At the DFT-r2SCAN level, InAlP2, P-4m2 phase, with 1.56% of P replaced by Se (3.4 × 10^20 cm^-3) (ordered alloy, neutral dopants in a periodic supercell, undoped r2SCAN lattice parameters, without SOC) (remark: the same calculation in HSE06 missed its lab check) shows a calculated ΔE_g (undoped host, same electron density, jellium background) of -0.005 eV.

According to LAK on r2SCAN geometries, Zn2SnO4 (P4122) containing 7.7×10²⁰ cm⁻³ substitutional F on O sites (1.56% site fraction) (periodic array of neutral dopants, site beside 3 Zn and 1 Sn, at the undoped r2SCAN lattice, site symmetry 1, no SOC) (remark: the same calculation in HSE06 missed its lab check; another form is close in energy, and other methods may prefer it) has a calculated ΔE_g (undoped host, same electron density, jellium background) of -0.004 eV, an optical gap widening in a charged cell of the undoped host with as many extra electrons and a uniform positive background of 0.940 eV, an optical effective mass for the same electron doping modelled by a uniform neutralising background instead of dopants of 0.399 mₑ and an unscreened Drude plasma energy with the dopants replaced by jellium at the same free-electron density of 1.63 eV.